First-principles data

| Compound | System | Theory | Remark | ΔE_B(O 1s, initial state) with respect to the pristine-film O average [eV] | Change in the atom's initial-state O 1s binding energy on introducing the defect [eV] |
|---|---|---|---|---|---|
| low-density a-InGaZnO4 (ρ = 5.24 g/cm³) | O atom (bonded to 1 Ga and 3 Zn; 3.37 Å from the defect) at interstitial H (charge -1; as a hydroxyl; nearest metals Zn at 2.7 Å, In at 2.8 Å, Ga at 2.8 Å, In at 3.0 Å and Zn at 3.1 Å) | r2SCAN | not checked against measurements; a learned potential made the glass; metals trap two of the electrons, and in HSE06 such forms are almost never as stable as charge +1; includes a lasting rearrangement of the glass; without the cell's charged background, about 0.2 eV higher per unit of positive charge; with the core hole its sign may differ | -0.06 | -0.07 |